DFT-HSE06 predicts that interstitial-type C defect near the boundary of a SiO2 layer on Si3N4 (1.3 Å into the amorphous SiO2 from interface 2, bonded to 1 N + 1 O + 1 Si at charge +2, bonded to 1 O + 2 Si at charge -2) (remark: one site in one model; this method missed its lab check) has a vertical transition level relative to the a-Si3N4 valence band maximum, q = -2 → -1 of 2.64 eV, a lattice relaxation energy following the vertical -2 → -1 transition of 1.14 eV and a mass-weighted displacement ΔQ between charge states -1 and -2 of 1.4 amu^½ Å.
r²SCAN with HSE06 band edges gives a Ce-on-Dy substitution in cubic Dy2O3 (dysprosium oxide) (space group Ia-3) (at the 8a Wyckoff position with 6 O nearest neighbours, average distance 2.28 Å) (remark: a charge may not be stable; not checked against measurements) a minimum stable charge q_min of -1 e.
HSE06 on r²SCAN+rVV10 geometries gives perovskite SrZrO3 with 1 Al_Zr and 1 Nb_Zr substitutions in 8 formula units (lowest-energy configuration found, relaxed to zero stress, space group P-1) (remark: not checked against measurements) a computed band gap of 4.34 eV.
r²SCAN+rVV10 gives N adatom on freestanding monolayer 1T-SnSe2 (remark: depends on the cell's size; the same atoms are lower as another defect; such values missed their lab check) an acceptor level (-/0) above Ev of 1.06 eV, an acceptor level (-/0) below Ec of 0.04 eV and a defect level ε(0/-1) with respect to the vacuum level of -5.28 eV.
r²SCAN+rVV10//rev-vdW-DF2 gives the dissociation of adsorbed H2O into adsorbed OH and H on Cl-precovered Mo(110) (8.9 Cl atoms per nm²) (slab cell with a surface area of 1.12 nm²) (remark: the same calculation in rev-vdW-DF2 missed its lab check on clean surfaces' barriers; the layer rearranges into a higher form than its reference, and a lower one may exist; the barrier may be too high, as the path starts above the reactants' lowest state) a reverse barrier referenced to the products adsorbed separately of 1.89 eV.
DD-PBE0 on HSE06 geometries predicts that a Hg-on-Ga substitution in monoclinic gallium oxide (charge 0, spin 1/2, on the Ga site with 6 O at a mean 2.00 Å, about C1 symmetry, nucleus: Hg with 6 O at 2.10 to 2.40 Å, part of the defect and with the most spin) (remark: the isotropic part lacks core polarization) has a Fermi contact hyperfine coupling of ¹⁹⁹Hg of -2022 MHz and an anisotropic ¹⁹⁹Hg hyperfine constant b (A∥ = a + 2b) of -157 MHz.
LAK on r²SCAN geometries predicts that an O atom (bonded to 4 Ga; 3.82 Å from the defect) at interstitial H (charge +1; as a hydroxyl; nearest metals Ga at 2.3 Å, Ga at 2.5 Å, In at 2.5 Å, Ga at 2.6 Å and Ga at 3.0 Å) in a-In-Ga-O (cation ratio In:Ga = 1:5) (remark: such values missed their lab check; a learned potential made the glass) has a ¹⁷O NMR quadrupolar coupling parameter C_Q of -2.71 MHz.
DFT-HSE06 gives an As–Fe defect pair (As_N–Fe_Ga) in wurtzite gallium nitride (charge +1, spin 2, about C3v symmetry, nucleus: Fe with 3 N at 1.91 Å and 1 As at 2.30 Å, part of the defect and with the most spin) (remark: transition-metal guests' couplings missed their lab check; may be spin-contaminated; the orbital term is left out, and may be large) a principal component of the ⁵⁷Fe hyperfine tensor (smallest in absolute value) of -7.75 MHz, a ⁵⁷Fe hyperfine coupling constant A2 (principal values A1, A2, A3 in order of magnitude) of -7.75 MHz, a largest-magnitude principal value of the ⁵⁷Fe hyperfine tensor of -16.5 MHz and a core polarisation contribution to the ⁵⁷Fe Fermi contact coupling of -30.2 MHz.
r²SCAN on HSE06 geometries gives an Y–vacancy defect pair (Y_Zr–V_O) in ordered Hf0.5Zr0.5O2 (space group Pc) (polar orthorhombic phase, Hf and Zr in alternate (001) planes, charge 0, spin 1/2, on the O site with 1 Hf and 2 Zr at a mean 2.11 Å, about C1 symmetry, nucleus: O with 2 Zr at 2.06 to 2.28 Å and 2 Hf at 2.13 to 2.25 Å, 5.48 Å from the atom with the most spin) (remark: in a test radical the isotropic part was over 25% off the all-electron value) a ¹⁷O Fermi contact term of -10.2 MHz and a ¹⁷O anisotropic HFCC A_aniso (A∥ = A_iso + 2A_aniso) of -1.79 MHz.
DFT-PBEsol gives randomly placed Zn atoms on Al sites in Al (space group Fm-3m) (25.0 per 100 lattice sites) a typical Zn–Zn nearest-neighbor distance of 2.78 Å, a typical distance d(Zn–Al) to the closest Al atom of 2.77 Å and a typical Al–Al nearest-neighbor distance of 2.79 Å.
r²SCAN+rVV10 predicts that the etch step (*Si)2(*SiH)SiH + CF3(g) → (*Si)2(*SiH)Si• + CHF3(g) (CF3• taking H) on (2×1) Si(100) with one hydrogen atom chemisorbed on each atom of the surface dimers (A_cell = 1.18 nm²) has a C-H distance at the transition state (a bond that the reaction forms) of 1.88 Å and a scissile Si–H bond length in the transition structure of 1.55 Å.
G0W0@ωB97X-D3(BJ)//ωB97X-D3(BJ) predicts that gaseous AlMe2(AsH3) (name: (arsine)dimethylaluminium) (remark: not checked against measurements) has an ionisation energy of occupied level 13, counted from the highest, degenerate levels grouped of 21.7 eV.
HISS predicts that interstitial F in amorphous Ga-Zn oxide (Ga:Zn = 5:1) (at a site where it rests at charge -1 as a fluoride ion, with F bonded to Ga at 1.94 Å, Ga at 1.96 Å, Fermi level at the conduction band minimum, against ½F2) (remark: a learned potential made the glass; not checked against measurements; one site in one model) has an energy required to form the defect in charge state -1 of -4.30 eV.
PBEsol ΔSCF on r²SCAN+rVV10 geometries gives a surface Hf atom (bonded to 5 O, and to C of the adsorbate; 0.8 Å below the adsorbate-free surface's top heavy atom) beside intact adsorbed SiMe4 on bare, unpassivated (001) surface of the monoclinic polymorph of HfO2 (adsorbed at an areal density of 0.95/nm²) (remark: its lab check passed, but had no case like this; the surface is metastable, as it has a lower form; less sure for a transition metal in a compound) a Hf 4f7/2 core-level shift with respect to the substrate line of 0.10 eV.
r²SCAN with a full core hole predicts that an O atom (neighbours Ga at 1.81 Å (which has 4 O), Zn at 1.99 Å (4 O), Zn at 2.00 Å (4 O), Zn at 2.20 Å (5 O)) in amorphous Ga-Zn oxide (Ga:Zn = 1:5) (defect-free, quenched sample 1, 1 eV broadening, energy scale calibrated to ZnO's measured peak) (remark: such values missed their lab check; a learned potential made the glass) has an oxygen K-edge XAS onset (0.25 Mb cross-section threshold) of 532.45 eV, a centre of gravity of the oxygen K-edge X-ray absorption spectrum over 528–548 eV of 538.63 eV, a X-ray absorption peak energy Ep (O K edge, 1st of 2 peaks) of 535.6 eV and an O K-edge absorption peak energy (2nd of 2 peaks) of 543.4 eV.
r²SCAN+rVV10 gives a surface O atom (bonded to H, and to Hf of the adsorbate; 0.2 Å below the adsorbate-free surface's top heavy atom) beside reacted Hf(NMe2)4 (turned into C8H26HfN4O (with H2O from the slab, on Ge and O)) on Ge(100)-(2×1), with one OH and one H on each dimer, and every OH on the same side of the row (coverage 0.78 per nm²) (remark: other products may be lower) an O-H bond distance of 0.96 Å and a r(O_surf–Hf_ads) of 2.04 Å.
optB88-vdW//rev-vdW-DF2 predicts that the reaction Si3H8* → SiH3SiH2SiH2* + H* on Ru/Si-terminated CsCl-type RuSi(110) precovered with 3.1 PF3 per nm² (0.97 nm² cell) (remark: the same calculation in rev-vdW-DF2 missed its lab check on clean surfaces' barriers; an adsorbate has partly split) has a reverse barrier referenced to the products adsorbed separately of 0.38 eV.
r²SCAN+rVV10 predicts that the reaction O-H* + HfCp(NMe2)3 → O-Hf(C5H5)(NMe2)2* + HNMe2 (first ligand exchange) on hydroxylated hexagonal La2O3(0001), with 10.0 OH per nm² (A_cell = 1.20 nm²) has a TS bond length of the new H-N bond of 1.38 Å, a TS bond length of the new Hf-O bond of 2.15 Å, a TS bond length of the scissile O-H bond of 1.16 Å, a TS bond length of the scissile Hf-N bond of 2.29 Å and a transition-state ν_imag (lower bound) of 890 1/cm.
r²SCAN molecular dynamics predicts that the recoil ejection of N from the surface of N-modified Cu(111) (4.6 N nm⁻² added to the bare surface) (single recoil event of 5.551 eV, N knocked outward at 0° to the surface normal, starting 0.03 Å below the highest atom, 4 N-Cu bonds to the substrate, 0.66 nm² supercell at 0 K) has an increase in potential energy at t = 6.31 fs of 0.88 eV, an increase in potential energy at t = 13.8 fs of 2.82 eV, an increase in potential energy at t = 24.16 fs of 4.00 eV, an increase in potential energy at t = 35.41 fs of 4.40 eV, an increase in potential energy at t = 51.41 fs of 4.65 eV and an increase in potential energy at t = 71.06 fs of 4.80 eV.
DFT-r2SCAN gives an O atom (bonded to 1 In and 2 Ga; to 1 In, 1 Ga and 1 Zn without the defect; 2.08 Å from the defect) at an O vacancy (charge +2; the missing O was bonded to 1 In, 2 Ga and 1 Zn; nearest metals Ga at 2.1 Å, Ga at 2.3 Å, In at 2.7 Å, Ga at 3.0 Å and Zn at 3.0 Å) in amorphous In-Ga-Zn oxide (In:Ga:Zn = 2:1:1) (remark: not checked against measurements; a learned potential made the glass; includes a lasting rearrangement of the glass; without the cell's charged background, about 0.2 eV higher per unit of positive charge; with the core hole its sign may differ) an initial-state chemical shift of the O 1s binding energy from its mean in the defect-free film of 0.38 eV and an initial-state O 1s core-level binding energy shift relative to the same atom in the defect-free structure of 0.24 eV.
r²SCAN+rVV10 predicts that the ligand transfer F* + HI → I* + HF, which hands I to a top Li atom (originally bonded to 5 F) on LiF(100) surface (1.18 nm² slab cell) (remark: the ligand ends on another atom) has an I-Li distance in the product between the atoms that were meant to bond of 4.86 Å.
DD-r²SCAN predicts that an Al–vacancy defect pair (Al_Ga–V_Ga) in monoclinic InGaZnO4 (IGZO) (space group P2/m) (ordered-cation model, N↑ − N↓ equivalent to 0 μB at q = -1 and 1 μB at q = -2, q = -1 not in its lowest-energy configuration but a metastable one) (remark: one charge is never the lowest (negative U); a lower electronic state was found; such values missed their lab check) has a structural relaxation energy of the q = -1 state from the atomic positions of the q = -2 state of 0.55 eV, a Huang–Rhys factor in charge state -1, starting from the geometry of charge state -2 of 14, an accepting-mode phonon energy ħΩ for charge state -1, along the -1/-2 configuration coordinate of 28 meV, a structural relaxation energy of the q = -2 state from the atomic positions of the q = -1 state of 0.61 eV, a Huang–Rhys factor in charge state -2, starting from the geometry of charge state -1 of 16 and an accepting-mode phonon energy ħΩ for charge state -2, along the -1/-2 configuration coordinate of 30 meV.
r²SCAN+rVV10 predicts that the band of the O-H stretch of hydrogen-bonded OH bonded to two Zr (one mode per cell) at the reacting site after the step O-H* + HfCl4 → O-HfCl3* + HCl on hydroxyl-covered monoclinic ZrO2(001) with 7.5 bridged OH groups per nm² (1.1 nm² per periodic cell) (remark: such values missed their lab check in r2SCAN+rVV10; the product may have lower forms) has a harm. freq. of 3262 1/cm and a harmonic vibrational frequency upon H-to-D isotopic substitution of 2376 1/cm.
RPBE//r²SCAN+rVV10 gives a neutral S atom on Ge's site in Ge(001)-2x1:Cl (in-plane supercell area 1.28 nm²) (remark: r2SCAN+rVV10 missed its lab check) a second-layer (first subsurface layer) segregation energy, referenced to the ninth layer, negative if favourable of -0.50 eV, an E_seg, 9th → 4th layer, under a dimer row (negative if favorable) of -0.02 eV, an E_seg, 9th → 6th layer (negative if favorable) of -0.03 eV and a ΔE_seg (ninth layer to top layer, Cl of that site removed as ½ Cl2), negative if favourable of -0.19 eV.